We ran r2SCAN+rVV10 on CF3COOH adsorbed on methylated a-SiO2 (SiOCH model) with 2.8 Si-CH3 and 1.4 OH per nm² (supercell area of 1.45 nm²) (remark: not checked against measurements; one patch of a glass that a learned potential made; the slab may have a lower form) and found that its molecular E_ads, negative for exothermic adsorption is -0.83 eV.
When the reaction HfCl4 → HfCl3* + Cl* on amorphous TiO2 with 4.1 OH per nm² (1.46 nm² cell, gas at 10 Pa) is calculated with transition-state theory on HSE06-D3(BJ)//r2SCAN+rVV10 (remark: r2SCAN+rVV10 missed its lab check on sticking probabilities; one patch of a glass that a learned potential made; other bonds change too; the product can fall back, so it assumes a further step that takes 1 s), the log10 of the net turnover frequency in s⁻¹ at 150 °C, neglecting competing reactions is -6.7, the log10 of the net turnover frequency in s⁻¹ at 250 °C, neglecting competing reactions is -5.5, the log10 of the net turnover frequency in s⁻¹ at 350 °C, neglecting competing reactions is -4.8 and the log10 of the net turnover frequency in s⁻¹ at 450 °C, neglecting competing reactions is -4.2.
We ran ωB97M-V//PBE0-D3(BJ) on the gas-phase reaction Al(C2H5)2(EtCp) → Al(cyclo[C(CH2CH2)CHCHCHCH])(C2H5) + C2H6 (remark: not checked against measurements) and found that its ΔH_298K of reaction is 55.3 kJ/mol.
When the gas-phase dissociative electron attachment e⁻ + BCl(OH)2 → BCl(OH)⁻ (as loosely held pieces) + OH is calculated with PBE0-D3(BJ)//ωB97X-D3(BJ) (remark: not checked against measurements), the thermodynamic threshold (T = 0 K) is 4.37 eV.
We ran r2SCAN+rVV10 on a top Hf atom (originally bonded to 5 O) carrying 1 Me2amd (the surface has 1 H on its O atoms; Me2amd = N,N'-dimethylacetamidinate) on clean surface of amorphous HfO2 (cell area 1.19 nm²) (remark: one patch of a glass that a learned potential made) and found that its q_Bader(Hf) is 2.70 e, its net Bader charge of all ligands is -0.59 e, its outward shift of the Hf atom is 0.31 Å, its d_min(Hf–surface) is 2.07 Å and its number of remaining Hf–surface bonds is 5.
We ran ωB97M-V//ωB97X-D3(BJ) on gaseous Mo(OH)⁻ (quintet, anion of: hydroxomolybdenum) and found that its E_el(septet) − E_el(quintet) is 0.37 eV.
We ran r2SCAN+rVV10 on orthorhombic (oIII, Pca2_1) Hf0.5Zr0.5O2 with 1.56% of its oxygen sites left vacant without charge compensation ((001) film, -2% biaxial strain, Hf16Zr16O63 SQS cell, single domain, axis 1 = long axis, axis 3 ∥ P (fluorite reference)) (remark: not checked against measurements) and found that its elastic constant C11 is 457 GPa, its elastic constant C22 is 403 GPa, its elastic constant C33 is 407 GPa, its elastic constant C23 is 147 GPa, its elastic constant C13 is 142 GPa and its elastic constant C12 is 203 GPa.
When the elementary step Ti(NH2)Cl* → Ti(NH2)* + Cl* at the N/Ti-terminated (100) surface of TiN is calculated with r2SCAN+rVV10//rev-vdW-DF2 (remark: the same calculation in rev-vdW-DF2 missed its lab check), the E_TS − E_IS, with the adsorbed reactant as initial state is 1.72 eV.
When the elementary step MoOCl* + * → MoO* + Cl* on Mo(321) is calculated with RPBE//rev-vdW-DF2, the E_TS − E_IS, with the adsorbed reactant as initial state is 0.13 eV.
When loss of one H atom from adsorbed C2H5 to the surface, forming CH3CH* and H*, on Si-terminated Mo5Si3(110) is calculated with optB88-vdW//rev-vdW-DF2 (remark: the same calculation in rev-vdW-DF2 missed its lab check; the barrier may be too low, as DFT didn't follow the whole path), the E_TS − E_IS, with the adsorbed reactant as initial state is 0.83 eV.
When acac-covered IrAl(110) with Al/Ir termination (1.02 nm² cell, acac: acetylacetonate) is calculated with r2SCAN+rVV10//rev-vdW-DF2 (remark: not checked against measurements; the surface itself rearranges), the mean formation energy per adsorbate at 2.9 per nm², referenced to CH4(g), H2O(g) and H2(g) is 4.47 eV.
When a titanium-on-germanium substitution in rutile GeO2 (space group P42/mnm) (total magnetic moment 0 μB for q = 0 and 1 μB for q = -1) is calculated with HISS (remark: such barriers missed their lab check, and real ones can be far lower), the electron capture barrier E_b (classical, CCD, initial charge state q = 0) is 0.02 eV, the Marcus electron-capture barrier, q = 0 is 0.02 eV, the hole capture barrier E_b (classical, CCD, initial charge state q = -1) is 2.26 eV and the E_b (Marcus), hole capture, q = -1 is 2.18 eV.
When a gallium vacancy defect in monoclinic Ga2O3 (Ga site, CN = 4 (O), d_avg = 1.84 Å, M = 1 μB (q = -2), 0 μB (q = -3), metastable at q = -3) is calculated with DD-r2SCAN (remark: one charge is never the lowest (negative U); an unsure charge correction), the ΔQ in the one-dimensional configuration coordinate diagram (-2/-3) is 2.47 amu^½ Å and the maximum atomic displacement between charge states -2 and -3 is 0.18 Å.
We ran ωB97M-V//ωB97X-D3(BJ) on the gas-phase dissociation Hmmp⁺ → mmp + H⁺ (parent molecule: 1-methoxy-2-methyl-2-propanol, mmp: 1-methoxy-2-methyl-2-propoxyl radical) (remark: not checked against measurements) and found that its 0 K dissociation energy is 9.22 eV.
We ran r²SCAN on a potassium-on-gallium substitution in α-GaN (total magnetic moment 1 μB for q = -1 and 0 μB for q = -2) (remark: such values missed their lab check) and found that its energy released on relaxing charge state -1 from the equilibrium geometry of charge state -2 to its own is 0.33 eV, its Huang–Rhys factor in charge state -1, starting from the geometry of charge state -2 is 9.2, its effective phonon energy ħΩ in charge state -1, along the -1/-2 configuration coordinate is 24 meV, its energy released on relaxing charge state -2 from the equilibrium geometry of charge state -1 to its own is 0.57 eV, its Huang–Rhys factor in charge state -2, starting from the geometry of charge state -1 is 16 and its effective phonon energy ħΩ in charge state -2, along the -1/-2 configuration coordinate is 29 meV.
When a Ga atom (bonded to 4 O; 3.73 Å from the defect) at interstitial H (charge +1; as a hydroxyl; nearest metals Ga at 2.4 Å, In at 2.5 Å, Ga at 2.5 Å, Zn at 2.6 Å and Ga at 2.9 Å) in a-In–Ga–Zn–O with cation ratio In:Ga:Zn = 2:2:1 is calculated with HSE06 on r2SCAN geometries (remark: such values missed their lab check; a learned potential made the glass), the nuclear quadrupole coupling constant C_Q of ⁷¹Ga is 18.4 MHz.
When the HF-assisted [B(OH)3-F]⁻ + H2O reaction (B–F bond cleavage, aqueous) (extra explicit H2O: 3, etchant: 1 mol/L, mechanism: dissociative) is calculated with PBE0-D3(BJ)/SMD//B3LYP-D4 (remark: this method missed its lab check), the ΔG of the reactant complex vs. separated reactants (25 °C) is 4.5 kJ/mol, the Gibbs energy of the first transition state relative to the separated reactants (B-F breaks and H transfer, 25 °C) is 33.1 kJ/mol, the Gibbs energy of the first intermediate relative to the separated reactants (with the bond broken and nothing in its place, 25 °C) is -5.9 kJ/mol, the ΔG(separated reactants → TS2) at 25 °C with 2 H transfers in TS2 is 16.5 kJ/mol, the Gibbs free energy of the second intermediate (bond cleaved, nothing in its place) relative to the separated reactants at 25 °C is -7.7 kJ/mol and the G_rel of the 3rd TS (B-O bond-forming step, T = 25 °C, zero at separated reactants) is 29.8 kJ/mol.
When the Si–Cl bond-breaking reaction of SiCl3-Cl with water in the aqueous phase (+3 explicit H2O, pure H2O, associative, not the lowest path found) is calculated with DLPNO-CCSD(T)/CBS//B3LYP-D4 plus ωB97M-V/SMD solvation (remark: this method missed its lab check), the activation free energy at 25 °C (largest rise from the reactants or any earlier minimum) is 55.3 kJ/mol.
We ran harmonic transition-state theory on optB88-vdW//rev-vdW-DF2 on the reaction cyclo[C(C(C)(CH))CHCHC(CH2)CHCH]* → cyclo[C(CC)CHCHC(CH2)CHCH]* + CH* on Ru(0001) (remark: the same calculation in rev-vdW-DF2 missed its lab check on barriers) and found that its log10(k_f/s⁻¹) at 200 °C is 4.1, its log10(k_f/s⁻¹) at 300 °C is 5.8, its log10(k_f/s⁻¹) at 400 °C is 6.9 and its base-10 logarithm of the per-site reverse rate constant in s⁻¹ at 300 °C and unit coverages is 3.0.
When a Ga atom (with a share of the trapped electrons; neighbours O at 1.86, 1.90 and 1.94 Å; nearest metal Ga at 2.46 Å; 5.19 Å from the defect) at an O vacancy holding one H (charge -1; as H on metal; the missing O was bonded to 2 In and 2 Zn; nearest metals In at 2.0 Å, Zn at 2.0 Å, In at 2.5 Å, Zn at 2.8 Å and Ga at 3.6 Å) in InGaZnO4 (amorphous) is calculated with r2SCAN ΔSCF (remark: not checked against measurements; a learned potential made the glass; it may ionize in a larger cell; metals trap two of the electrons, and in HSE06 such forms are almost never as stable as charge +1; without the cell's charged background, about 0.2 eV higher per unit of positive charge), the Ga 2p core-level shift (CLS) from the mean Ga binding energy in the pristine film is -0.81 eV.
We ran RPBE-D3(0) on r2SCAN+rVV10 geometries on an isolated Se atom on a suspended pristine bilayer of hexagonal SiO2 (remark: r2SCAN+rVV10 missed the one such barrier measured; the atom probably desorbs more easily than it passes; partly strain, at r2SCAN+rVV10's lattice constant) and found that its permeation barrier across the sheet relative to the landing site is 1.47 eV.
We ran HISS on a vacant O site with 2 additional Cl near the a-SiO2/a-InGaZnO4 interface (model #2) (a-InGaZnO4 side of interface 1, d = 1.2 Å) (remark: one site in one model; includes a wider rearrangement of the stack; not checked against measurements) and found that its E_b relative to 2 free Cl atoms (positive if bound), at fixed charge q = +1 is 4.18 eV, its E_b relative to 2 free Cl atoms (positive if bound), at fixed charge q = 0 is 5.84 eV and its total detachment energy of 2 Cl to free atoms, Fermi level at the conduction band edge of amorphous InGaZnO4 is 5.84 eV.
When gaseous BeCl⁻ (singlet, anion of: beryllium monochloride) is calculated with ωB97X-D3(BJ), the stockholder (Hirshfeld) charge on Be is -0.58 e and the stockholder (Hirshfeld) charge on Cl is -0.42 e.
We ran RPBE//rev-vdW-DF2 on the Mo3Si (100) surface (space group Pm-3n) (outer planes as cut: Mo/Mo2Si/Mo/Mo2Si at depths of 0.0/1.2/2.4/3.7 Å) (remark: not checked against measurements) and found that its E_vac − E_F is 3.83 eV.
When gaseous Mg(NH2)2 (name: diamidomagnesium) is calculated with ωB97M-V without VV10//ωB97X-D3(BJ) (remark: not checked against measurements), the isotropic static electronic polarizability is 6.69 Å^3.
When rutile TiO2 with 1 Mg for Ti and 1 O vacancy in 8 formula units (lowest arrangement found, (110) film clamped to the lattice of RuO2, space group P1) is calculated with r2SCAN+rVV10 (remark: not checked against measurements; for one orientation of the dopants), the energy cost of straining the stress-free cell is 59.5 meV per formula unit, the average in-plane normal stress (positive in tension) is 1.0 GPa, the in-plane film strain due to the basal lattice mismatch (positive if tensile) is -2.88 % and the c-parameter misfit strain imposed on the film plane (+ tensile, − compressive) is 4.16 %.
We ran RPBE//rev-vdW-DF2 on the OH(a) → H(a) + O(a) dissociation step on the Si-terminated (112) facet of tetragonal MoSi2 (remark: not checked against measurements) and found that its reaction energy at infinite separation of the adsorbed species is 0.15 eV.
We ran r2SCAN+rVV10//rev-vdW-DF2 on the reaction Ni(CH2CHCH)(Cp)* → Ni(Cp)* + CH2CHCH* on Si-terminated NiSi2(111) (remark: the same calculation in rev-vdW-DF2 missed its lab check; DFT didn't follow the whole path) and found that its E_TS − E_IS, with the adsorbed reactant as initial state is 0.22 eV.
When Ge (Fd-3m) with P on 3.12% of the Ge sites (1.4×10²¹ cm⁻³) (periodic array of neutral dopants, at the undoped r2SCAN lattice, no spin-orbit coupling, conduction band edge taken at L) is calculated with TASK on r2SCAN geometries (remark: the same calculation in HSE06 missed its lab check), the Burstein–Moss shift of the undoped host at the same electron concentration in the rigid-band approximation is 0.694 eV, the optical mass for the same number of electrons added to the frozen bands of the undoped host is 0.194 mₑ and the unscreened Drude plasma frequency of the pure host with equivalent rigid-band electron doping is 3.11 eV.
When interstitial Os in diamond cubic Si (space group Fd-3m) (charge 0, spin 1, about Td symmetry, nucleus: Si with 4 Si at 2.35 to 2.36 Å, 4.51 Å from the atom with the most spin, mean of 12 alike) is calculated with DD-PBE0 on HSE06 geometries (remark: the isotropic part lacks core polarization), the isotropic HFCC of ²⁹Si is -11.5 MHz and the silicon-29 dipolar hyperfine coupling constant (A∥ − A_iso)/2 is -0.82 MHz.
We ran HSE on a copper-on-indium substitution in bixbyite In2O3 (space group Ia-3) (most stable geometry for each charge state) (remark: the spin is unsure; the supercell may bias an open shell's anisotropy; not checked against measurements) and found that its ΔE_form at ε_vol = -1.5% (hydrostatic), q = +1, E_F at VBM is -108 meV, its ΔE_form at ε_vol = +1.5% (hydrostatic), q = +1, E_F at VBM is 98 meV, its ΔE_f at -2% biaxial strain in the (001) plane, lowest-energy defect orientation, q = +1, E_F = E_VBM is -217 meV, its ΔE_f at +2% biaxial strain in the (001) plane, lowest-energy defect orientation, q = +1, E_F = E_VBM is 95 meV, its E_form(ε = -1%) − E_form(ε = 0), uniaxial σ ∥ [110], q = +1, E_F = E_V, lowest-energy orientation is -33 meV and its E_form(ε = +1%) − E_form(ε = 0), uniaxial σ ∥ [110], q = +1, E_F = E_V, lowest-energy orientation is 10 meV.
We ran B3LYP-D4/C-PCM on aqueous-phase Si(CH2SiH3)(OH)2-NHSiH3 (prior to attack on the bond marked by the dash) and found that its Si-N bond distance (bond to the leaving group) is 1.714 Å.